DFT results

When H interstitial in a TiN(111)/monoclinic HfO$_2$(001)/TiN(111) stack (0.9 Å from the electrode's outer plane at interface 1, 6.3×10¹³ per cm²) is calculated with LAK (remark: one site in one model; not checked against measurements), the formation energy at the electrode's Fermi level (against H2 molecules) is -0.63 eV.